Simulation summary

Within optB88-vdW on rev-vdW-DF2 geometries, an ordered monolayer of the carboxylic acid C13H23F3O2 (R-COOH → RCOO* + H*, R = 12,12,12-trifluorododecyl, H* on a surface anion) on bare monoclinic HfO2(001) (3.79 molecules per nm², 1 per cell) (remark: not checked against measurements; the surface may rebuild to a lower form; includes a rearrangement of the surface) is found to have a per-molecule reaction energy ΔEr (from the uncoated surface and gaseous reactant, ΔEr < 0 favorable) of -3.93 eV. Within r²SCAN+rVV10, nonpolar orthorhombic Pbcn HfO2 co-doped with 6.25% La on the cation sublattice and 3.12% H on the anion sublattice (fully relaxed, single Hf30La2O62H2 SQS) is found to have an effective CN of La of 6.3, a mean bond distance of La to its bonded neighbours of 2.362 Å, an effective CN of Hf of 5.8, a mean bond distance of Hf to its bonded neighbours of 2.079 Å, an effective CN of O of 2.8 and a mean bond distance of O to its bonded neighbours of 2.084 Å. A C atom (bonded to H and 2 C, and to W of the surface) of intact adsorbed HfCp(NMe2)3 on bare W(110) (coverage 0.88 per nm²) was studied in PBEsol ΔSCF on r²SCAN+rVV10 geometries (remark: its lab check passed, but had no case like this; partly dissociated, with a bond stretched by over 18%), where its C 1s core-level binding energy relative to EF (calibrated against one experimental peak) equals 284.28 eV. Substitutional P on the Al site (PAl) in Al8SbAs7 [F-43m] (ordered alloy, 16e, first shell of 3 As and 1 Sb at 2.49 Å on average, atoms exchanged with elemental reservoirs) was studied in DFT-HSE06 (remark: not checked against measurements), where its formation energy ΔEf with the Fermi level at the center of the bandgap equals 2.59 eV, its most stable charge state with the Fermi level at midgap equals 1 e, its formation energy at the VBM for charge state +2 equals 1.06 eV, its formation energy at the VBM for charge state +1 equals 1.76 eV and its formation energy at the VBM for charge state 0 equals 2.82 eV. Within r²SCAN+rVV10, the ligand transfer F* + Al(C2H5)3 → C2H5* + AlF(C2H5)2, which hands C2H5 to a top In atom (originally bonded to 3 O and 3 F) on fluorinated bixbyite In2O3(111), with 3.4 F per nm² (1.78 nm² cell) is found to have a bond distance of the new C–In bond in the final state of 2.20 Å. Substitutional N on the O site (NO) in θ-Al2O3 [C2/m] (O site with Al coordination number 3 and average bond distance 1.79 Å, supercell moment 1 μB for charge 0, 0 μB for charge -1, metastable atomic arrangement for charge -1) was studied in DFT-r2SCAN (remark: this method missed its lab check), where its acceptor ionization energy (0/1−) equals 2.49 eV and its (0/1−) CTL below the CBM equals 3.08 eV. 4H-SiC (P63mc) doped with cadmium to 3.0×10²¹ cm⁻³ (6.25% of the silicon sites) (periodic array of neutral dopants, site beside 4 C (hexagonal), at the undoped r2SCAN lattice, a competing form, moved to the site beside 4 C (quasi-cubic), site symmetry 3m) was studied in DFT-r2SCAN (remark: not checked against measurements), where its energy above the most stable configuration (3m site symmetry) equals 0.07 eV, its mean nearest-neighbour distance of cadmium equals 2.137 Å, its distance from Cd to its closest neighboring atom equals 2.096 Å, its longest bond length around Cd equals 2.151 Å, its Cd displacement from the substitutional site equals 0.07 Å and its total spin moment per impurity equals 0.66 Bohr magnetons. Within DFT-PBEsol, an α-In2Se3-type monolayer of AlInTe3 (Te-Al-Te-In-Te from the bottom) (top-tetrahedral reversed form strained to the lattice of the bottom-tetrahedral polar form) (remark: not checked against measurements) is found to have a ΔV (vacuum above minus vacuum below) of 1.078 V.